First-principles data

Within HSE06-D3(BJ)//r2SCAN+rVV10, the etch step (*O)(*Si)(*SiCl)SiCl + Cl2(g) → (*O)(*Si)SiCl2 + *SiCl2 (Cl2 breaking the Si-Si dimer bond; O inserted in one of its back bonds) on Cl/Si(100)-(2×1) with Cl-Si-Si-Cl dimers (simulation cell of 1.18 nm²) (remark: its k-points omit Γ, so the gap may be too wide; the molecule's second half may instead land elsewhere or escape) is found to have a theoretical E_gap (thin slab, incl. surface states, products adsorbed) of 2.12 eV. The etch step (*O)SiF3 + HF(g) + HF(g) → *OH + HF(g) + SiF4(g) (HF breaking the last Si-O back bond, with a second HF as the proton's relay; once the site has reacted with 1 HF) on α-quartz SiO2(0001) with 9.7 F per nm² (1.44 nm² cell) was studied in HSE06-D3(BJ)//r2SCAN+rVV10 (remark: one edge is a state of the slab's back), where its theoretical electronic band gap of the thin slab prior to the step, with surface states included equals 7.74 eV, its vacuum-referenced highest occupied eigenvalue of the slab prior to the step equals -10.19 eV, its E_LUMO (slab, before reaction, vs. vacuum) equals -2.46 eV, its theoretical HOMO–LUMO gap of the thin slab after the step (including surface states, any gaseous product removed) equals 7.66 eV, its highest occupied energy level of the slab relative to vacuum after the reaction step and removal of any gaseous product equals -9.95 eV and its slab LUMO energy vs. vacuum after reaction, with any gas-phase product removed equals -2.30 eV. Within HSE06-D3(BJ)//r2SCAN+rVV10, the etch step (*Ge)(*GeH)(*Si)SiF + HF(g) → (*GeH)(*Si)SiF2 + *GeH (HF breaking the Si-Ge back bond) on H-covered Si0.5Ge0.5(100) surface (2×1, 1 H on each dimer atom) (initial d(Si–F) = 1.61 Å, d(Si–Si) = 2.36 Å, d(Si–Ge) = 2.39 and 2.46 Å at the reacting Si, 2.39 Å bond cleaved, 1.22 nm² supercell) (remark: its k-points omit Γ, so the gap may be too wide; one random arrangement of the alloy) is found to have a theoretical electronic band gap of the thin slab prior to the step, with surface states included of 2.02 eV, a vacuum-referenced highest occupied eigenvalue of the slab prior to the step of -5.46 eV, an E_LUMO (slab, before reaction, vs. vacuum) of -3.44 eV, a theoretical transition-state bandgap of the thin slab with surface states of 2.05 eV and a theoretical E_gap (thin slab, incl. surface states, products adsorbed) of 2.16 eV. The etch step (*N)2SiF2 + CH3F(g) → (*N)SiF3 + *N(CH3) (CH3F breaking the Si-N back bond; once the site has reacted with 1 HF) on amorphous Si3N4 surface bearing 4.3 fluorine atoms and 4.3 NH groups per square nanometer (site: Si, initial bonds: F 1.58 Å, F 1.58 Å, N 1.72 Å, N 1.74 Å, bond broken: 1.72 Å, cell area: 1.16 nm²) was studied in HSE06-D3(BJ)//r2SCAN+rVV10 (remark: its edge-sharing tetrahedra may be unusually reactive; one patch of a glass that a learned potential made; one site of one small amorphous model; the surface is metastable, as it has a lower form), where its theoretical E_gap (thin slab, incl. surface states, products adsorbed) equals 5.07 eV. A neutral C atom on Si's site in clean Si(001)-2×1, strained by −1.5% in its plane (2.29 nm² cell) was studied in HSE06-D3(BJ)//r2SCAN+rVV10 (remark: its k-points omit Γ, so the gap may be too wide), where its theoretical gap of the thin slab with its surface states (with C in the top atomic layer) equals 0.99 eV, its highest occupied level of the slab (with C in the top atomic layer, relative to vacuum) equals -5.42 eV, its lowest unoccupied level of the slab (with C in the top atomic layer, relative to vacuum) equals -4.43 eV, its theoretical gap of the thin slab with its surface states (with C in the second atomic layer) equals 0.95 eV, its highest occupied level of the slab (with C in the second atomic layer, relative to vacuum) equals -5.47 eV and its lowest unoccupied level of the slab (with C in the second atomic layer, relative to vacuum) equals -4.52 eV. Within HSE06-D3(BJ)//r2SCAN+rVV10, the etch step HCl(g) → Cl (on 3 Y) + H (on 1 O) (HCl splitting its H-Cl bond, starting over Y and O) on bare bixbyite Y2O3(111) (1.94 nm² cell) is found to have a theoretical electronic band gap of the thin slab prior to the step, with surface states included of 4.36 eV, a vacuum-referenced highest occupied eigenvalue of the slab prior to the step of -6.38 eV, an E_LUMO (slab, before reaction, vs. vacuum) of -2.01 eV and a theoretical E_gap (thin slab, incl. surface states, products adsorbed) of 4.38 eV. Within HSE06-D3(BJ)//r2SCAN+rVV10, the etch step *Zn + *OH + HF(g) → *Zn-F + H2O(g) (HF turning OH into H2O; once the site has reacted with 1 HF) on clean (10-10) face of ZnO in the wurtzite structure (simulation cell of 1.34 nm²) is found to have a theoretical electronic band gap of the thin slab prior to the step, with surface states included of 2.53 eV, a vacuum-referenced highest occupied eigenvalue of the slab prior to the step of -6.99 eV, an E_LUMO (slab, before reaction, vs. vacuum) of -4.47 eV, a theoretical HOMO–LUMO gap of the thin slab after the step (including surface states, any gaseous product removed) of 2.53 eV, a highest occupied energy level of the slab relative to vacuum after the reaction step and removal of any gaseous product of -7.00 eV and a slab LUMO energy vs. vacuum after reaction, with any gas-phase product removed of -4.47 eV. A neutral Sn atom on Si's site in H-capped 4H-SiC(11-20) (in-plane supercell area of 1.07 nm²) was studied in HSE06-D3(BJ)//r2SCAN+rVV10 (remark: its k-points omit Γ, so the gap may be too wide), where its theoretical gap of the thin slab with its surface states (with Sn in the fifth atomic layer) equals 4.10 eV, its highest occupied level of the slab (with Sn in the fifth atomic layer, relative to vacuum) equals -5.80 eV and its lowest unoccupied level of the slab (with Sn in the fifth atomic layer, relative to vacuum) equals -1.70 eV. The etch step (*Ge)2(*GeCl)GeCl + Br2(g) → (*Ge)2GeBrCl + *GeBrCl (Br2 breaking the Ge-Ge dimer bond) on Cl/Ge(100)-(2×1) with Cl-Ge-Ge-Cl dimers (simulation cell of 1.28 nm²) was studied in HSE06-D3(BJ)//r2SCAN+rVV10 (remark: its k-points omit Γ, so the gap may be too wide), where its theoretical electronic band gap of the thin slab prior to the step, with surface states included equals 1.69 eV, its vacuum-referenced highest occupied eigenvalue of the slab prior to the step equals -6.68 eV, its E_LUMO (slab, before reaction, vs. vacuum) equals -4.99 eV and its theoretical E_gap (thin slab, incl. surface states, products adsorbed) equals 1.50 eV. The reaction InCl(g) → InCl* (adsorption of a growth species) on clean (110) GaP (in-plane supercell area of 1.25 nm²) was studied in r2SCAN+rVV10 (remark: its k-points omit Γ, so the gap may be too wide), where its theoretical gap of the thin slab with its surface states (before adsorption) equals 1.88 eV and its theoretical gap of the thin slab with its surface states (with the molecule adsorbed) equals 1.87 eV. A neutral Ga atom on Si's site in H-capped 4H-SiC(0001) (in-plane supercell area of 0.98 nm²) was studied in HSE06-D3(BJ)//r2SCAN+rVV10 (remark: its k-points omit Γ, so the gap may be too wide), where its theoretical gap of the thin slab with its surface states (with Ga in the top atomic layer, without that site's H) equals 3.33 eV, its highest occupied level of the slab (with Ga in the top atomic layer, without that site's H, relative to vacuum) equals -6.40 eV and its lowest unoccupied level of the slab (with Ga in the top atomic layer, without that site's H, relative to vacuum) equals -3.08 eV.